BN (F$\bar{4}$3m), magnesium–vacancy complex (Mg$_{B}$–V$_{N}$), charge -1, spin 1/2, about Cs symmetry, nucleus: B with 4 N at 1.54 to 1.57 Å, 2.45 Å from the atom with the most spin, mean of 2 alike
functional: r²SCAN on HSE06 geometries
remark: in a test radical the isotropic part was over 25% off the all-electron value
¹¹B Fermi contact term A$_{iso}$: 21.8 MHz
¹¹B anisotropic hyperfine constant b (A∥ = a + 2b): 2.14 MHz

lone N ad-atom on Pt(100)
functional: transition-state theory on PBEsol with r²SCAN+rVV10's prefactor
remark: the same calculation in r2SCAN+rVV10 missed its lab check on barriers
per-path rate constant for hopping in the lowest-barrier direction at 25 °C: 6.1e+07 s⁻¹
per-path rate constant for hopping in the lowest-barrier direction at 100 °C: 6.6e+08 s⁻¹
per-path rate constant for hopping in the lowest-barrier direction at 250 °C: 1e+10 s⁻¹
per-path rate constant for hopping in the lowest-barrier direction at 400 °C: 4.7e+10 s⁻¹